Calculated properties

Task: estimate the DFT (r2SCAN) result for orthorhombic Mn2GaB2 (space group Cmmm, orthorhombic).
Answer: C11 363 GPa, C12 107 GPa, C13 66.1 GPa, C22 275 GPa, C23 91.2 GPa and C33 154 GPa